Task: estimate the DFT-LDA result for YBiV2O8 (I-4m2) (remark: doubtful: it includes the strain energy of another functional's geometry).
Answer: formation energy per atom -2.83 eV atom⁻¹

Task: estimate the DFT (PBEsol) result for a neutral P vacancy (site 2 of 6) in In4GaAlP6 (P3m1) (48-atom cell) (remark: doubtful: the moment doesn't fit the electron count, so bands are partly filled on this k-mesh).
Answer: total spin magnetic moment of the cell 0.556 μB and largest on-site spin moment 0.035 μB

Q: What does r2SCAN meta-GGA give for a ScHf2Zr4(10-11) slab (R-3m) (8.2-Å-thick slab)?
A: The surface energy is 1.77 J/m2.

Q: What does r²SCAN+rVV10 give for neutral H at an interstitial site (H_i) in CoTcCl6 (P-31m) (24-atom simulation cell)?
A: The maximum host-atom displacement is 0.311 Å.

Task: estimate the rev-vdW-DF2 result for an atomically thin sheet of HfZrS3Te (Pm) (layer count 2).
Answer: N(E) within ~0.2 eV of EF 0.187 states/eV per atom

Task: estimate the HSE06 hybrid DFT result for a Cd-for-Pt substitution (CdPt) in fluorite-type PtAl2 (site fraction 1/16).
Answer: N(E) within ~0.4 eV of EF 0.307 states/eV per atom

Q: What does PET-OMat-S (machine-learned potential) give for CsTl2NbTe3Se (Cm)?
A: The bulk modulus B is 13 GPa.

Task: estimate the r²SCAN+rVV10 result for a Pt-for-Ir substitution (PtIr) in Ir3Sn7 (Im-3m) (site fraction 1/12).
Answer: N(E) within ~0.4 eV of EF 0.292 states/eV per atom

Task: estimate the HSE06 hybrid DFT result for a neutral S-on-Se antisite in Pb3SnS3Se (R3m) (32-atom cell, from the pure elements) (remark: doubtful: it includes the strain energy of another functional's geometry).
Answer: ΔEf 0.00 eV

Task: estimate the HSE06 hybrid DFT result for a MnPt3Sb8(0001) slab (R-3) (11.1-Å-thick slab) (remark: not the ground state; doubtful: it includes the strain energy of another functional's geometry).
Answer: surface energy 1.07 J/m2

Q: What does r2SCAN meta-GGA give for a Pd-for-Co substitution (PdCo) (site 4 of 7) in Co7NiCu4 (P3m1) (with 14.3% palladium)?
A: The cell parameter a is 2.524 Å, the lattice constant c is 24.75 Å, the average distance from the dopant site to its 12 nearest neighbors is 2.594 Å and the change in cell volume per atom is 4.349 %.

Task: estimate the r2SCAN meta-GGA result for a Fe6PtPdNi2(110) slab (P4mm) (3.7-Å-thick slab).
Answer: E_vac − EF 4.63 eV

Q: What does r²SCAN+SOC give for a neutral vacancy on the Pt sublattice (VPt) in CaYPt2 (P4/mmm) (32-atom simulation cell)?
A: The N(E) within ~0.4 eV of EF is 0.433 states/eV per atom.

Task: estimate the DFT (PBEsol) result for a La2Pt2SbP(11-20) slab (P3m1) (6.6-Å-thick slab).
Answer: EA 3.74 eV

Q: What does DFT (PBEsol) give for a neutral vacancy on the Hg sublattice (VHg) in HgMoO4 (C2/c) (supercell size: 24 atoms, reference: pure elements)?
A: The ΔEf is 3.63 eV.

Task: estimate the PET-OMat-S+D3(BJ) (machine-learned potential) result for Ga2SSe2 (Cm).
Answer: polycrystalline shear modulus in the Voigt-Reuss-Hill approximation 24.65 GPa, Hill-averaged Young's modulus 60.15 GPa, isotropic Poisson ratio (VRH) 0.220, longitudinal wave speed cL in a polycrystal 3.839 km/s, transverse sound velocity vt of the polycrystalline aggregate 2.300 km/s and Debye temperature from elastic constants 264.6 K

Q: What does HSE06 hybrid DFT give for Zr4Ni8AlGaSb2 (C2/m)?
A: The N(E) within ~0.4 eV of EF is 0.390 states/eV per atom and the mixing enthalpy with respect to P-3m1 Zr2Ni4GaSb and P-3m1 Zr2Ni4AlSb is -0.454 meV atom⁻¹.

Q: What does r²SCAN+rVV10 give for the (001) surface of WCr (Imma) (12.8 Å film)?
A: The N(E) within ~0.2 eV of EF is 0.723 states/eV per atom.

Task: estimate the r2SCAN meta-GGA result for a TiZn6(0001) slab (R-3m) (6.9-Å-thick slab).
Answer: E_vac − EF 4.01 eV

Task: estimate the DFT-LDA result for a NbPtSi(010) slab (Pnma) (9.5-Å-thick slab).
Answer: E_vac − EF 4.86 eV

Q: What does BEEF-vdW give for an As-for-Se substitution (AsSe) in Cu2PdGeSe4 (I-42m) (site fraction 1/16) (remark: doubtful: it includes the strain energy of another functional's geometry)?
A: The substitution energy is 0.51 eV.

Task: estimate the DFT (PBEsol) result for a GeSc2Te4(100) slab (I-4m2) (8.7-Å-thick slab).
Answer: surface energy 0.36 J/m2

Q: What does HSE06 hybrid DFT give for a neutral vacancy on the Li sublattice (v_Li) (site 1 of 3) in Li3VOF5 (P1) (30-atom simulation cell)?
A: The calculated largest energy gap near the Fermi level is 1.960 eV, the calculated gap between the highest occupied and lowest unoccupied levels is 0.265 eV, the total spin magnetic moment of the cell is 2 μB and the largest on-site spin moment is 1.046 μB.

Task: estimate the DFT (PBEsol) result for a neutral vacancy on the Sn sublattice (VSn) (5-fold site) in Au6InSn3 (Cmc2_1) (40-atom simulation cell).
Answer: mean outward displacement of first-shell atoms from the defect site -0.095 Å and maximum host-atom displacement 0.688 Å

Q: What does r²SCAN+rVV10 give for a neutral S-on-Mo antisite (next to 6 S) in Mo3Re2S7Te3 (Cm) (30-atom cell, from the pure elements)?
A: The ΔEf is 5.84 eV.

Task: estimate the r²SCAN+rVV10 result for Fe substituting for Cu in La2CuO4 (Cmce) (1 in 4).
Answer: N(E) within ~0.4 eV of EF 0.108 states/eV per atom, DOS spin polarization near EF -19.14 %, total spin magnetic moment of the cell 3.586 μB and largest on-site spin moment 3.406 μB

Q: What does r2SCAN meta-GGA give for a NbRuNiAl(110) slab (F-43m) (8.6-Å-thick slab)?
A: The N(E) within ~0.2 eV of EF is 0.687 states/eV per atom.

Q: What does PET-MAD-S 1.6 (machine-learned potential) give for Al4B4P2Sb5As (P1)?
A: The V/N is 20.6 Å3/atom.

Q: What does HSE06 hybrid DFT give for a MgZn2Te3(110) slab (C222_1) (5.9-Å-thick slab)?
A: The ionisation energy is 6.21 eV.

Q: What does HSE06 hybrid DFT give for S substituting for B in YRh4B4 (P42/nmc) (1 in 16)?
A: The N(E) within ~0.4 eV of EF is 0.272 states/eV per atom.

Q: What does HSE06 hybrid DFT give for a NaIO3(100) slab (Pnma) (6.4-Å-thick slab)?
A: The calculated energy band gap is 5.16 eV.

Task: estimate the HSE06 hybrid DFT result for neutral B at an interstitial site (B_i) in MnFe5Co6 (Immm) (24-atom simulation cell).
Answer: N(E) within ~0.4 eV of EF 0.148 states/eV per atom, DOS spin polarization near EF 51.04 %, total spin magnetic moment of the cell 58.84 μB and largest on-site spin moment 3.471 μB